Computed values

compound, symmetry, case, method, remark, result
Zn in place of one Co atom 1.9 Å below the ferromagnetic Co(0001) surface, -, -, RPBE on rescaled rev-vdW-DF2 geometries, the same calculation in rev-vdW-DF2 missed its lab check on pure metals, "E_sub (Zn from Zn(s), Co to FM Co(s)) 0.33 eV; E_segr from a like site at 4.0 Å depth to this site (negative if exothermic) 0.12 eV"
one Sb atom on free-standing pristine hexagonal bilayer SiO2, -, -, HSE06+rVV10 on r2SCAN+rVV10 geometries, not checked against measurements; the top is a crossing of two electronic states; assumes that the spin changes freely, activation energy for penetration of the sheet from the site where it lands 2.61 eV
amorphous InGaZnO4 (cooled at 3 K/ps), -, -, DFT (r2SCAN), a learned potential made the glass, percentage of Ga atoms with coordination number 4 70 %; percentage of Ga atoms with coordination number 5 29 %; percentage of Ga atoms with coordination number 6 2 %
"hydroxylated α-cristobalite SiO2(101) (single silanols, 4.9 OH/nm²)", -, "reaction O-H* + AlMe2(OiPr) → O-AlMe2* + iPrOH (first ligand exchange), 1.63 nm² supercell", HSE06-D3(BJ)//r2SCAN+rVV10 with a ωB97M-V cluster correction, r2SCAN+rVV10 missed its lab check on barriers, "activation energy from the adsorbed state 0.35 eV; E_TS relative to the separated reactants -1.27 eV; ΔE‡_rev (adsorbed products → TS) 0.93 eV; largest energy rise from any state to any later state along the reaction coordinate, including product desorption 1.33 eV"
gas-phase dissociative electron attachment e⁻ + SiH3(iPr-amd) → SiH3 + iPr-amd⁻, -, "iPr-amd: N,N'-diisopropylacetamidinato", B2GP-PLYP-D3(BJ)//ωB97X-D3(BJ), not checked against measurements, thermodynamic threshold energy at 0 K 1.98 eV
clean (10-10) facet of AlN, -, "ordered monolayer of the thiol C8H18S (R-SH → RS* + H*, R = octyl, H* on a surface anion)", optB88-vdW on rev-vdW-DF2 geometries, this kind of calculation missed its lab check, "energetically most favorable coverage on a per-molecule basis (out of 2.59, 3.24 and 4.32) 3.24 molecules/nm²"
"Mo(110), with half a layer of O in threefold hollows (2×1)", -, "surface Mo atom (bonded to O and 10 Mo, and to Cl of the adsorbate; 1.1 Å below the adsorbate-free surface's top heavy atom; one of 3 alike) beside intact adsorbed TiCl4, coverage 0.89 per nm²", r2SCAN on r2SCAN+rVV10 geometries, "partly dissociated, with a bond stretched by over 18%; at best metastable, as a reacted form is lower", "Q_Bader of Mo (ground state) 0.43 e; QTAIM charge of Mo in the presence of the core hole, including the hole's charge 0.00 e; range (max − min) of Mo 3d5/2 shifts over like atoms in the initial-state approximation 0.17 eV"
clean (0001) surface of ruthenium, -, "(cyclopentadienyl)trimethoxohafnium adsorbed on a full inhibitor layer of bis(dimethylamino)dimethylsilane (bound by SiMe2(NMe2)2 → SiC6H17N2* + ½ H2; 1.9 per nm²), 1.57 nm² supercell", r2SCAN+rVV10, -, minimum interatomic distance between O of the adsorbed molecule and H of the inhibitor layer 2.47 Å; elevation of the precursor's Hf above the highest non-hydrogen atom of the undisturbed layer 1.2 Å; total Bader charge of the adsorbed molecule -0.02 e
"Si0.5Ge0.5(100)-(2×1), with one Cl on each dimer atom, after replacing 0.8 Cl per nm² by F", -, "reaction Cl(surface) + 1/2 F2(g) → F(surface) + 1/2 Cl2(g), 1.23 nm² cell", rev-vdW-DF2//r2SCAN+rVV10, r2SCAN+rVV10 missed its lab check on metals; one random arrangement of the alloy, "coverage-averaged reaction energy, 0 → this coverage -1.98 eV"
"initially bare Si(100), with buckled dimers (p(2×2)), then modified (added HF: 0.8 per nm²)", -, "recoil ejection of SiF from the surface, kick along the outward normal to the group SiF as a whole, which has 3 Si-Si bonds to the surface and whose Si lies 1.49 Å below the highest atom, 1.18 nm² cell at 0 K, one trajectory after a recoil of 8.317 eV", r2SCAN molecular dynamics, -, vertical displacement of SiF at 103.3 fs 3.52 Å; vertical displacement of SiF at 130.3 fs 4.02 Å; vertical displacement of SiF at 161.8 fs 4.52 Å
reaction Rh(CH3CH(CH2)CH3)F2* → Rh(CH3CH(CH2)CH3)F* + F* on Al/Rh-terminated RhAl(110), -, -, optB88-vdW//rev-vdW-DF2, this method puts whole depositions too far uphill, reaction energy at infinite separation of the adsorbed species -0.14 eV
interstitial O near the interface of SiO2 on Si(001) under 1.5% biaxial compression, -, "8.1 Å into the Si from interface 1, bonded to 2 Si at charge 0", TASK, one site in one model; shallow levels aren't counted, stable defect charge state q from VBM to CBM of Si 0.00 e
reaction in which H2O2 oxidizes the Si-Si bond of the silicon model cluster Si(SiH3)2(OH)-SiH3 in water, -, "1 further explicit water, etchant at 1 mol/L, multistep oxidation", ωB97M-V/C-PCM//B3LYP-D4, this method missed its lab check, "Gibbs free energy of the reactant complex relative to the separated reactants at 25 °C 29.2 kJ/mol; ΔG(separated reactants → TS1) for Si-O formation with 2 H transfers at 25 °C 120.9 kJ/mol; G(adduct intermediate) − G(separated reactants) at 25 °C 100.8 kJ/mol; Gibbs free energy of TS2 (Si–O bond formation, Si–Si and O–O bond cleavage, 2 H transfers) relative to the separated reactants at 25 °C 126.2 kJ/mol; G_rel of the product complex (25 °C, reference: infinitely separated reactants) -502.2 kJ/mol"
hydroxyl-terminated bixbyite In2O3(111) (3.4 bridging OH nm⁻²) with an additional 1.1 HF nm⁻² adsorbed, -, 1.78 nm² surface cell, r2SCAN+rVV10, "a rebuilt layer, which a real surface needn't reach; from a provisional projection", "average H–O ICOHP of added H bonded to 1 O -9.15 eV; ICOBI bond index of the H–O bonds, averaged over added H with O coordination number 1 0.76"
NH2 adsorbed on Ir(111) precovered with 7.8 O per nm², -, 1.03 nm² cell, RPBE//rev-vdW-DF2, the same calculation in rev-vdW-DF2 missed its lab check on clean surfaces, reaction energy of formation from gaseous NH3 and gaseous H2 0.97 eV; coverage-induced change in adsorption energy from the clean surface (positive if weaker) 0.89 eV
a-Al2O3 with a surface OH coverage of 7.2 per nm², -, "MoCl5 adsorbed on a full inhibitor layer of butylsilane (bound by SiH3(nBu) + H* → SiC4H11* + H2; 2.7 per nm²), 1.11 nm² supercell", r2SCAN+rVV10, one patch of a glass that a learned potential made; the slab has a lower form, shortest distance from the molecule's Cl to the surface's H 2.37 Å; shortest distance from the molecule's Mo to the surface's O 2.25 Å; elevation of the precursor's Mo above the highest non-hydrogen atom of the undisturbed layer -3.7 Å; total Bader charge of the adsorbed molecule -0.15 e
monoclinic HfO2, P21/c, "Sn on Hf's site, in its lowest form at each charge", DD-r2SCAN, the supercell may bias an open shell's anisotropy; not checked against measurements, "lowest principal value of the elastic dipole tensor for q = +1, E_F = E_VBM (positive = expansive) -2.4 eV; second-largest principal value of the elastic dipole tensor P_ij at q = +1 with the Fermi level at the valence band edge (positive sign for expansion) 1.8 eV; largest principal elastic dipole component, q = +1, Fermi level referenced to and set at the VBM (positive sign for lattice dilation) 2.8 eV"
gas-phase dissociative electron attachment e⁻ + SnMe2(OH)2 → SnMe2(OH)⁻ + OH, -, -, r2SCAN-D4//ωB97X-D3(BJ), not checked against measurements, thermodynamic threshold energy at 0 K 2.11 eV
Ti(NH3)Br4(a) → Ti(NH3)Br3(a) + Br(a) on TiN(100)-N/Ti, -, -, RPBE//rev-vdW-DF2, this method puts whole depositions too far uphill, reaction energy at infinite separation of the adsorbed species 0.45 eV
"bare W(110) vs. AlN(0001) with every outermost Al atom capped, NH2:NH3 = 3:1", -, "initial uptake of tetrakis(dimethylamido)hafnium after the inhibitor 3-hexyne (100 Pa; a full layer wherever it stays), precursor supplied at 10 Pa", transition-state theory on optB88-vdW//r2SCAN+rVV10 (no better than guessing on published processes), "r2SCAN+rVV10 missed its lab check on sticking probabilities; first steps on ideal surfaces, not a film's selectivity; this approach missed its lab check on selectivity; uptake on W(110) is rough", base-10 logarithm of the uptake rate on W(110) relative to AlN at 150 °C -13.0; base-10 logarithm of the uptake rate on W(110) relative to AlN at 250 °C -11.0; base-10 logarithm of the uptake rate on W(110) relative to AlN at 350 °C -9.6
gaseous cyclo[CH(CH2CH3)CH2CH2CH2CH2CH2], -, "N2 bath gas at 100 Pa, reactant at 10 Pa", unimolecular rate theory on ωB97M(2)//PBE0-D3(BJ), the same calculation in ωB97M-V missed its lab check on main-group rates; faster routes may be missing, log10 of the upper limit to the total single-step unimolecular decomposition rate in s⁻¹ at 100 °C -31.4; log10 of the upper limit to the total single-step unimolecular decomposition rate in s⁻¹ at 200 °C -20.4; log10 of the upper limit to the total single-step unimolecular decomposition rate in s⁻¹ at 300 °C -13.2; log10 of the upper limit to the total single-step unimolecular decomposition rate in s⁻¹ at 400 °C -8.2; temperature giving an upper bound of 0.01 s⁻¹ on the total first-order rate constant for one-step unimolecular decomposition 585 °C
gas-phase dissociative ionization e⁻ + ReO3Me → ReO2Me⁺ + O + 2 e⁻, -, -, CCSD(T)//ωB97X-D3(BJ), not checked against measurements, thermodynamic threshold energy at 0 K 15.49 eV
LaOs4B4, "P42/n, #86", r2SCAN lattice parameters and atomic positions, LAK, -, "product of bulk resistivity and electron mean free path for current along a, with constant mean free path 23.2 ×10⁻¹⁶ Ω m²; ρλ along the c axis at constant λ 16.5 ×10⁻¹⁶ Ω m²; resistivity × mean free path (constant MFP, based on direction-averaged conductivity) 20.4 ×10⁻¹⁶ Ω m²"
gaseous MgMe(NH2), -, name: amido(methyl)magnesium, r2SCAN-D4//ωB97X-D3(BJ), not checked against measurements; the ion is at best metastable, adiabatic electron affinity 0.25 eV; negative-ion vertical detachment energy 0.66 eV
Sr3Rh8B6, Fmmm, "r2SCAN structure, axes a < b < c", DFT (PBEsol), -, areal ballistic conductance for transport normal to the (001) plane 0.329 ×10¹⁵ S/m²; areal ballistic conductance for transport normal to the (100) plane 0.355 ×10¹⁵ S/m²; areal ballistic conductance for transport normal to the (010) plane 0.307 ×10¹⁵ S/m²; areal ballistic conductance for transport normal to the (110) plane 0.339 ×10¹⁵ S/m²; areal ballistic conductance for transport normal to the (101) plane 0.363 ×10¹⁵ S/m²; areal ballistic conductance for transport normal to the (011) plane 0.348 ×10¹⁵ S/m²
beta-Si3N4, "P63/m, #176", "substitutional Rh on the Si site, overall spin moment 1 μB when the defect charge is 0, 2 μB when it is -1", HISS + one-dimensional multiphonon theory with HSE06 coupling, "the carrier changes its orbital on the way; from an extrapolated curve; other routes probably dominate; such values missed their lab check badly, and real capture can be far faster", "hole capture cross-section σ_p at room temperature via direct multiphonon emission, defect charge q = -1 before capture 5e-19 cm²"
TiCpCl3 adsorbed on Al-terminated Al3Ti(110), -, -, r2SCAN+rVV10//rev-vdW-DF2, the same calculation in rev-vdW-DF2 missed its lab check on binding energies; may include the slab's own magnetism, "harmonic ΔG_ads at 200 °C, 10 Pa 0.17 eV; harmonic ΔG_ads at 300 °C, 10 Pa 0.42 eV; harmonic ΔG_ads at 400 °C, 10 Pa 0.67 eV"
Ni ad-cluster of 4 atoms on Cu(111), -, unreacted adsorbed state, RPBE, the same calculation in r2SCAN+rVV10 missed its lab check, energy of the heaped or upright form less the flat-lying form 0.27 eV
gaseous CNMe⁺, -, "doublet, cation of: methyl isocyanide", ωB97X-D3(BJ), -, charge from Hirshfeld population analysis on the C atom with no H attached 0.50 e; Hirshfeld charge on N 0.07 e; sum of Hirshfeld atomic charges in the CH3 group 0.43 e; net Hirshfeld spin on the carbon centre with no bonded hydrogen neighbours 1.06; spin population (Hirshfeld) of the nitrogen atom -0.04; Hirshfeld spin population on the CH3 group -0.01
SiH3SiHSiH3 adsorbed on Ru/Si-terminated CsCl-type RuSi(110) precovered with 1.2 dmbd per nm², -, "1.7 nm² cell, dmbd: 2,3-dimethylbutadiene", rev-vdW-DF2, a bond is so stretched that an adsorbate may be little more than its pieces; an adsorbed state may be short-lived, shortest Si–Ru bond length between adsorbate and surface 2.39 Å; nearest-neighbour distance from adsorbate Si to surface Si 2.48 Å; shortest H–Ru bond length between adsorbate and surface 1.64 Å; longest Si–H bond in the adsorbed species 1.74 Å; Si-Si bond length of the adsorbed species 2.49 Å